Computed values

Crystal & Theory & Calculated minimum vertical gap between the valence and conduction bands [eV] \\
\hline
hexagonal lithium potassium sulfate & HSE06 & 7.36 \\